DFT results

Sr3Pd4Si2 (C2/m); r²SCAN; mean net atomic charge of Sr from Bader analysis 1.38 e; mean net atomic charge of Pd from Bader analysis -1.08 e; mean net atomic charge of Si from Bader analysis 0.09 e
Ba2Zn4Ge3Si (P-4m2); r²SCAN; mean net atomic charge of Ba from Bader analysis 1.23 e; mean net atomic charge of Zn from Bader analysis 0.09 e; mean net atomic charge of Ge from Bader analysis -0.76 e; mean net atomic charge of Si from Bader analysis -0.53 e
TiV8 (I4/mmm); r²SCAN; mean net atomic charge of Ti from Bader analysis 0.81 e; mean net atomic charge of V from Bader analysis -0.10 e
C10H8CoN6O4S2 (P-1); r²SCAN+rVV10; mean net atomic charge of Co from Bader analysis 1.45 e; mean net atomic charge of C from Bader analysis 0.49 e; mean net atomic charge of O from Bader analysis -0.64 e; mean net atomic charge of N from Bader analysis -0.96 e; mean net atomic charge of H from Bader analysis 0.19 e; mean net atomic charge of S from Bader analysis 0.22 e
Zr2TaNi (P4/mmm); r²SCAN; mean net atomic charge of Zr from Bader analysis 1.10 e; mean net atomic charge of Ta from Bader analysis -0.89 e; mean net atomic charge of Ni from Bader analysis -1.32 e
KTl2RuBr8 (P2/m); r²SCAN+rVV10; mean net atomic charge of K from Bader analysis 0.84 e; mean net atomic charge of Tl from Bader analysis 0.86 e; mean net atomic charge of Ru from Bader analysis 0.89 e; mean net atomic charge of Br from Bader analysis -0.43 e
C6H14N4O6Zn (P-1); r²SCAN+rVV10; mean net atomic charge of Zn from Bader analysis 1.39 e; mean net atomic charge of C from Bader analysis 1.22 e; mean net atomic charge of O from Bader analysis -1.28 e; mean net atomic charge of N from Bader analysis -1.32 e; mean net atomic charge of H from Bader analysis 0.30 e
Y3Au4Al4 (Immm); r²SCAN; mean net atomic charge of Y from Bader analysis 1.74 e; mean net atomic charge of Au from Bader analysis -2.81 e; mean net atomic charge of Al from Bader analysis 1.50 e